First-principles data

compound  space group  functional  remark  result
Al₂La₈S₃Sb₂Se  #12  MACE-MPA-0 (machine-learned potential)  -  shear modulus (VRH average) 24.62 GPa; VRH Young's modulus 64.36 GPa; ΔH_mix relative to La₄AlSbSe₂ (P2/m) and La₄AlSbS₂ (P2/m) 2.379 meV/atom; isotropic Poisson ratio (VRH) 0.307; polycrystalline longitudinal elastic wave velocity vl 4.018 km/s; polycrystalline transverse sound velocity 2.120 km/s
Mn₄NbZr  #164  PET-OMat-S (machine-learned potential)  -  shear modulus (VRH average) 45.92 GPa; VRH Young's modulus 126.7 GPa; single-crystal elastic constant C11 239.7 GPa; single-crystal elastic constant C12 159.8 GPa; single-crystal elastic constant C13 133.8 GPa; single-crystal elastic constant C33 245.0 GPa
Ti4N3  I4/mmm  PET-OMAD-S (machine-learned potential)  -  shear modulus (VRH average) 121.5 GPa; VRH Young's modulus 306.8 GPa; single-crystal elastic constant C11 452.8 GPa; single-crystal elastic constant C12 102.8 GPa; single-crystal elastic constant C13 108.1 GPa; single-crystal elastic constant C33 397.8 GPa
Cd₃MgSeTe₃  #160  MACE-MPA-0+D3(BJ) (machine-learned potential)  -  shear modulus (VRH average) 11.17 GPa; VRH Young's modulus 30.65 GPa; highest zone-center phonon frequency of the computed cell 267.7 1/cm; ΔH_mix relative to MgCd₃Te₄ (P-43m) and MgCd₃Se₄ (P-43m) 8.024 meV/atom; isotropic Poisson ratio (VRH) 0.372; polycrystalline longitudinal elastic wave velocity vl 3.250 km/s
Ge₄Si₃SnZr₈  #8  PET-OMat-S (machine-learned potential)  -  shear modulus (VRH average) 65.51 GPa; VRH Young's modulus 166.6 GPa; highest zone-center phonon frequency of the computed cell 340.2 1/cm; ΔH_mix relative to Zr₂SiGe (Pmc21) and Zr₂SnGe (Pmc21) 8.894 meV/atom; isotropic Poisson ratio (VRH) 0.271; polycrystalline longitudinal elastic wave velocity vl 5.598 km/s
YbGa  Pm-3m  GGA-PBEsol  -  shear modulus (VRH average) 32.02 GPa; VRH Young's modulus 78.23 GPa; single-crystal elastic constant C44 54.16 GPa; polycrystalline transverse sound velocity 1.859 km/s; θD from elastic constants 219.4 K
CoF₆LiMgNa  #146  HSE06 hybrid DFT  -  shear modulus (VRH average) 36.98 GPa; VRH Young's modulus 95.36 GPa; single-crystal elastic constant C11 124.5 GPa; single-crystal elastic constant C12 51.19 GPa; single-crystal elastic constant C13 51.68 GPa; single-crystal elastic constant C33 121.2 GPa
AcSe₂Tl  #166  MACE-MPA-0 (machine-learned potential)  -  shear modulus (VRH average) 17.19 GPa; VRH Young's modulus 43.86 GPa; single-crystal elastic constant C11 62.46 GPa; single-crystal elastic constant C12 20.27 GPa; single-crystal elastic constant C13 21.60 GPa; single-crystal elastic constant C33 45.06 GPa
MoRh₂  #62  PET-OMat-S (machine-learned potential)  -  shear modulus (VRH average) 123.2 GPa; VRH Young's modulus 319.1 GPa; isotropic Poisson ratio (VRH) 0.295; polycrystalline longitudinal elastic wave velocity vl 6.052 km/s; polycrystalline transverse sound velocity 3.266 km/s; θD from elastic constants 445.5 K
MnIr3Al2  P-3m1  MACE-MPA-0 (machine-learned potential)  -  shear modulus (VRH average) 97.46 GPa; VRH Young's modulus 259.3 GPa; single-crystal elastic constant C11 413.2 GPa; single-crystal elastic constant C12 194.9 GPa; single-crystal elastic constant C13 157.3 GPa; single-crystal elastic constant C33 448.1 GPa
YAuCuSi2  I-4m2  PET-OMAD-S (machine-learned potential)  -  shear modulus (VRH average) 57.97 GPa; VRH Young's modulus 150.0 GPa; single-crystal elastic constant C11 193.5 GPa; single-crystal elastic constant C12 59.20 GPa; single-crystal elastic constant C13 95.16 GPa; single-crystal elastic constant C33 213.5 GPa
Bi₃CuO₆  #10  MACE-MPA-0+D3(BJ) (machine-learned potential)  -  shear modulus (VRH average) 31.13 GPa; VRH Young's modulus 84.45 GPa; isotropic Poisson ratio (VRH) 0.356; polycrystalline longitudinal elastic wave velocity vl 3.961 km/s; polycrystalline transverse sound velocity 1.872 km/s; θD from elastic constants 256.0 K
CScSnZr  #186  PET-OMat-S (machine-learned potential)  -  shear modulus (VRH average) 67.49 GPa; VRH Young's modulus 166.5 GPa; single-crystal elastic constant C11 199.1 GPa; single-crystal elastic constant C12 60.99 GPa; single-crystal elastic constant C13 56.46 GPa; single-crystal elastic constant C33 192.7 GPa
Be₃HgS₂Te₂  #35  MACE-MPA-0 (machine-learned potential)  -  shear modulus (VRH average) 29.09 GPa; VRH Young's modulus 74.85 GPa; highest zone-center phonon frequency of the computed cell 497.0 1/cm; ΔH_mix relative to Be₃HgTe₄ (P-43m) and Be₃HgS₄ (P-43m) 74.36 meV/atom; isotropic Poisson ratio (VRH) 0.287; polycrystalline longitudinal elastic wave velocity vl 4.281 km/s
CSc₄Se₃  #65  PET-MAD-S 1.6 (machine-learned potential)  -  shear modulus (VRH average) 61.23 GPa; VRH Young's modulus 149.4 GPa; isotropic Poisson ratio (VRH) 0.220; polycrystalline longitudinal elastic wave velocity vl 5.960 km/s; polycrystalline transverse sound velocity 3.572 km/s; θD from elastic constants 444.5 K
GeO₆SiSn  #149  MACE-MPA-0 (machine-learned potential)  -  shear modulus (VRH average) 124.7 GPa; VRH Young's modulus 312.7 GPa; single-crystal elastic constant C11 414.6 GPa; single-crystal elastic constant C12 144.8 GPa; single-crystal elastic constant C13 124.9 GPa; single-crystal elastic constant C33 310.6 GPa
MgS  #216  PET-OMat-S (machine-learned potential)  -  shear modulus (VRH average) 19.56 GPa; VRH Young's modulus 52.48 GPa; single-crystal elastic constant C11 70.27 GPa; single-crystal elastic constant C12 47.79 GPa; single-crystal elastic constant C44 28.33 GPa; isotropic Poisson ratio (VRH) 0.342
CdPSb  #5  PET-OMAD-S (machine-learned potential)  -  shear modulus (VRH average) 18.07 GPa; VRH Young's modulus 46.95 GPa; isotropic Poisson ratio (VRH) 0.299; polycrystalline longitudinal elastic wave velocity vl 3.329 km/s; polycrystalline transverse sound velocity 1.783 km/s; θD from elastic constants 200.6 K
Ni₁₃Ti₃  #187  MEAM (force field)  -  shear modulus (VRH average) 76.26 GPa; VRH Young's modulus 197.5 GPa; single-crystal elastic constant C11 258.6 GPa; single-crystal elastic constant C12 111.8 GPa; single-crystal elastic constant C13 105.1 GPa; single-crystal elastic constant C33 285.7 GPa
ordered Al₀.₂₅In₀.₇₅N  #38  PET-MAD-S 1.6 (machine-learned potential)  -  shear modulus (VRH average) 59.57 GPa; VRH Young's modulus 156.9 GPa; ΔH_mix relative to AlN (P42/mnm) and InN (P42/mnm) 58.63 meV/atom; isotropic Poisson ratio (VRH) 0.317; HV (empirical estimate) 8.995 GPa; polycrystalline longitudinal elastic wave velocity vl 6.070 km/s
Ag₄Al₃GaTe₈  #8  PET-OMat-S (machine-learned potential)  -  shear modulus (VRH average) 13.05 GPa; VRH Young's modulus 35.08 GPa; highest zone-center phonon frequency of the computed cell 330.4 1/cm; ΔH_mix relative to AgAlTe₂ (Pmn21) and AgGaTe₂ (Pmn21) -0.661 meV/atom; isotropic Poisson ratio (VRH) 0.345; polycrystalline longitudinal elastic wave velocity vl 3.251 km/s
Ca2CrNbO6  P21/c  PET-OMat-S (machine-learned potential)  not the ground state  shear modulus (VRH average) 92.97 GPa; VRH Young's modulus 233.7 GPa; isotropic Poisson ratio (VRH) 0.257; polycrystalline longitudinal elastic wave velocity vl 7.979 km/s; polycrystalline transverse sound velocity 4.566 km/s; θD from elastic constants 660.5 K
Sn2Ge2RuP4  P1  PET-OMat-S (machine-learned potential)  -  shear modulus (VRH average) 52.21 GPa; VRH Young's modulus 130.1 GPa; highest zone-center phonon frequency of the computed cell 367.2 1/cm; ΔH_mix relative to Ge₄RuP₄ (P1) and Sn₄RuP₄ (P1) 34.94 meV/atom; isotropic Poisson ratio (VRH) 0.246; polycrystalline longitudinal elastic wave velocity vl 5.330 km/s
Bi₂S₃Sb₂Se₃  #26  SevenNet-0+D3(BJ) (machine-learned potential)  -  shear modulus (VRH average) 17.49 GPa; VRH Young's modulus 44.43 GPa; isotropic Poisson ratio (VRH) 0.270
F₆Rb₃Rh  #164  SevenNet-0 (machine-learned potential)  -  shear modulus (VRH average) 8.39 GPa; VRH Young's modulus 20.65 GPa; single-crystal elastic constant C11 23.06 GPa; single-crystal elastic constant C12 6.34 GPa; single-crystal elastic constant C13 3.55 GPa; single-crystal elastic constant C33 45.39 GPa
ordered In₀.₈Ga₀.₂P  #119  SevenNet-0 (machine-learned potential)  -  shear modulus (VRH average) 28.90 GPa; VRH Young's modulus 74.43 GPa; single-crystal elastic constant C11 99.44 GPa; single-crystal elastic constant C12 34.49 GPa; single-crystal elastic constant C13 42.01 GPa; single-crystal elastic constant C33 90.25 GPa
FeNi2  I4/mmm  EAM (force field)  -  shear modulus (VRH average) 140.1 GPa; VRH Young's modulus 359.7 GPa; single-crystal elastic constant C11 447.4 GPa; single-crystal elastic constant C12 106.0 GPa; single-crystal elastic constant C13 257.3 GPa; single-crystal elastic constant C33 393.6 GPa
Mo₂V₅  #12  PET-OMat-S (machine-learned potential)  -  shear modulus (VRH average) 37.32 GPa; VRH Young's modulus 105.2 GPa; isotropic Poisson ratio (VRH) 0.409; polycrystalline longitudinal elastic wave velocity vl 5.687 km/s; polycrystalline transverse sound velocity 2.227 km/s; θD from elastic constants 311.3 K
Ca₆O₈Ta  #225  MACE-MPA-0 (machine-learned potential)  -  shear modulus (VRH average) 62.26 GPa; VRH Young's modulus 149.9 GPa; single-crystal elastic constant C11 154.8 GPa; single-crystal elastic constant C12 49.00 GPa; single-crystal elastic constant C44 69.41 GPa; isotropic Poisson ratio (VRH) 0.204
ordered MoGe₀.₅Si₁.₅  #99  MACE-MPA-0 (machine-learned potential)  -  shear modulus (VRH average) 159.6 GPa; VRH Young's modulus 385.2 GPa; single-crystal elastic constant C11 440.9 GPa; single-crystal elastic constant C12 137.7 GPa; single-crystal elastic constant C13 102.6 GPa; single-crystal elastic constant C33 408.3 GPa
As₂In₃P  #44  SevenNet-0 (machine-learned potential)  -  shear modulus (VRH average) 19.56 GPa; VRH Young's modulus 51.45 GPa; isotropic Poisson ratio (VRH) 0.315; HV (empirical estimate) 2.954 GPa; polycrystalline longitudinal elastic wave velocity vl 3.757 km/s; polycrystalline transverse sound velocity 1.953 km/s
Co3PtPd  R3m  SevenNet-0 (machine-learned potential)  -  shear modulus (VRH average) 61.69 GPa; VRH Young's modulus 165.1 GPa; single-crystal elastic constant C11 301.4 GPa; single-crystal elastic constant C12 146.3 GPa; single-crystal elastic constant C13 95.19 GPa; single-crystal elastic constant C33 262.4 GPa